Calculated properties

Ca2HgO3 (#166) by PBEsol -> volume 16 Å³/atom